a-Si<sub>0.9</sub>Zr<sub>0.1</sub>O<sub>2</sub>/4H-SiC gate stack by dielectric-dependent PBE0 (remark: a learned potential made the glass) => computed E<sub>g</sub> of the dielectric 9.391 eV
amorphous Ca0.9Mg0.1O1 on 4H-SiC by dielectric-dependent PBE0 (remark: a learned potential made the glass) => computed E<sub>g</sub> of the dielectric 4.812 eV
a-SiO<sub>2</sub>/Ga<sub>2</sub>AsSb gate stack by dielectric-dependent PBE0 (remark: a learned potential made the glass; this method failed its lab check) => computed E<sub>g</sub> of the dielectric 9.830 eV
a-Be<sub>0.6</sub>Ti<sub>0.4</sub>O<sub>1.4</sub>/gallium nitride gate stack by dielectric-dependent PBE0 (remark: a learned potential made the glass) => computed E<sub>g</sub> of the dielectric 5.262 eV
amorphous Si1O1.71N0.19 on monolayer WS2 by dielectric-dependent PBE0 (remark: a learned potential made the glass; this method failed its lab check) => computed E<sub>g</sub> of the dielectric 8.546 eV
a-Mg<sub>0.9</sub>B<sub>0.1</sub>O<sub>0.76</sub>N<sub>0.19</sub>/germanium gate stack by dielectric-dependent PBE0 (remark: a learned potential made the glass; this method failed its lab check) => computed E<sub>g</sub> of the dielectric 4.260 eV
a-Hf<sub>0.9</sub>P<sub>0.1</sub>O<sub>2.05</sub>/gallium nitride gate stack by dielectric-dependent PBE0 (remark: a learned potential made the glass) => computed E<sub>g</sub> of the dielectric 6.395 eV
a-Hf<sub>0.7</sub>Si<sub>0.3</sub>O<sub>1.45</sub>N<sub>0.36</sub>/gallium nitride gate stack by dielectric-dependent PBE0 (remark: a learned potential made the glass) => computed E<sub>g</sub> of the dielectric 5.268 eV
a-TaYO<sub>4</sub>/gallium antimonide gate stack by dielectric-dependent PBE0 (remark: a learned potential made the glass; this method failed its lab check) => computed E<sub>g</sub> of the dielectric 5.931 eV
a-Zn<sub>0.6</sub>Sc<sub>0.4</sub>O<sub>1.03</sub>N<sub>0.11</sub>/gallium nitride gate stack by dielectric-dependent PBE0 (remark: a learned potential made the glass) => computed E<sub>g</sub> of the dielectric 3.680 eV
a-Be<sub>0.7</sub>Ta<sub>0.3</sub>O<sub>0.88</sub>N<sub>0.38</sub>/4H-SiC gate stack by dielectric-dependent PBE0 (remark: a learned potential made the glass) => computed E<sub>g</sub> of the dielectric 4.705 eV
a-AlO<sub>0.33</sub>N<sub>0.78</sub>/4H-SiC gate stack by dielectric-dependent PBE0 (remark: a learned potential made the glass) => computed E<sub>g</sub> of the dielectric 4.364 eV
a-Y<sub>0.8</sub>Al<sub>0.2</sub>O<sub>1.5</sub>/germanium gate stack by dielectric-dependent PBE0 (remark: a learned potential made the glass; this method failed its lab check) => computed E<sub>g</sub> of the dielectric 6.095 eV
a-Ga<sub>2</sub>O<sub>3</sub>/Si<sub>3</sub>Ge gate stack by dielectric-dependent PBE0 (remark: a learned potential made the glass; this method failed its lab check) => computed E<sub>g</sub> of the dielectric 4.686 eV
amorphous Al2O3 on InGaAs2 by dielectric-dependent PBE0 (remark: a learned potential made the glass; this method failed its lab check) => computed E<sub>g</sub> of the dielectric 7.250 eV
a-Hf<sub>0.8</sub>Ti<sub>0.2</sub>O<sub>1.45</sub>N<sub>0.36</sub>/3C-SiC gate stack by dielectric-dependent PBE0 (remark: a learned potential made the glass; this method failed its lab check) => computed E<sub>g</sub> of the dielectric 4.472 eV
a-Ta<sub>0.6</sub>Ti<sub>0.4</sub>O<sub>2.3</sub>/InGaAs<sub>2</sub> gate stack by dielectric-dependent PBE0 (remark: a learned potential made the glass; this method failed its lab check) => computed E<sub>g</sub> of the dielectric 5.302 eV
a-Mg<sub>0.6</sub>Ba<sub>0.4</sub>O/silicon gate stack by dielectric-dependent PBE0 (remark: a learned potential made the glass; this method failed its lab check) => computed E<sub>g</sub> of the dielectric 4.898 eV
amorphous Zr0.7Si0.3O2 on GaN by dielectric-dependent PBE0 (remark: a learned potential made the glass) => computed E<sub>g</sub> of the dielectric 6.225 eV
amorphous B1O0.6N0.6 on monolayer WS2 by dielectric-dependent PBE0 (remark: a learned potential made the glass; this method failed its lab check) => computed E<sub>g</sub> of the dielectric 6.899 eV
a-Ti<sub>0.9</sub>Lu<sub>0.1</sub>O<sub>1.95</sub>/1L-MoSe<sub>2</sub> gate stack by dielectric-dependent PBE0 (remark: a learned potential made the glass; this method failed its lab check) => computed E<sub>g</sub> of the dielectric 4.730 eV
amorphous La0.7Si0.3O1.65 on 4H-SiC by dielectric-dependent PBE0 (remark: a learned potential made the glass) => computed E<sub>g</sub> of the dielectric 6.035 eV
amorphous Si0.7Hf0.3O1.71N0.19 on Si by dielectric-dependent PBE0 (remark: a learned potential made the glass; this method failed its lab check) => computed E<sub>g</sub> of the dielectric 7.591 eV
amorphous GeO2 on InAs by dielectric-dependent PBE0 (remark: a learned potential made the glass; this method failed its lab check) => computed E<sub>g</sub> of the dielectric 6.645 eV
amorphous Hf0.7Ga0.3O1.85 on SiGe3 by dielectric-dependent PBE0 (remark: a learned potential made the glass; this method failed its lab check) => computed E<sub>g</sub> of the dielectric 5.968 eV
amorphous Si0.6B0.4O0.72N0.72 on 4H-SiC by dielectric-dependent PBE0 (remark: a learned potential made the glass) => computed E<sub>g</sub> of the dielectric 6.741 eV
amorphous Ta0.8Zr0.2O2.4 on Si by dielectric-dependent PBE0 (remark: a learned potential made the glass; this method failed its lab check) => computed E<sub>g</sub> of the dielectric 5.563 eV
a-Sc<sub>0.8</sub>Ti<sub>0.2</sub>O<sub>1.6</sub>/gallium nitride gate stack by dielectric-dependent PBE0 (remark: a learned potential made the glass) => computed E<sub>g</sub> of the dielectric 5.537 eV
amorphous Ge0.9Zr0.1O2 on 4H-SiC by dielectric-dependent PBE0 (remark: a learned potential made the glass) => computed E<sub>g</sub> of the dielectric 6.524 eV
a-Si<sub>0.6</sub>Ge<sub>0.4</sub>O<sub>1.45</sub>N<sub>0.36</sub>/gallium nitride gate stack by dielectric-dependent PBE0 (remark: a learned potential made the glass) => computed E<sub>g</sub> of the dielectric 6.299 eV
a-La<sub>0.8</sub>Ba<sub>0.2</sub>O<sub>1.4</sub>/SiGe gate stack by dielectric-dependent PBE0 (remark: a learned potential made the glass; this method failed its lab check) => computed E<sub>g</sub> of the dielectric 4.751 eV
a-Ta<sub>2</sub>O<sub>5</sub>/SiGe gate stack by dielectric-dependent PBE0 (remark: a learned potential made the glass; this method failed its lab check) => computed E<sub>g</sub> of the dielectric 5.679 eV